Calculated properties

- NbC (columbium carbide) [Fm$\bar{3}$m], chlorine interstitial ($\mathrm{Cl_{i}}$), Cl on the C site with the host atom pushed off it, p(Cl$_2$) = 1 bar, assuming no compound formation: RPBE on rescaled r2SCAN geometries (remark: not checked against measurements; the defect's cell may have distorted, which slightly raises its energy; the small cell strains the interstitial, raising its energy) base-10 logarithm of the solid solubility of chlorine at 100 °C in atoms per matrix atom -98.4, base-10 logarithm of the solid solubility of chlorine at 400 °C in atoms per matrix atom -56.1, base-10 logarithm of the solid solubility of chlorine at 800 °C in atoms per matrix atom -36.4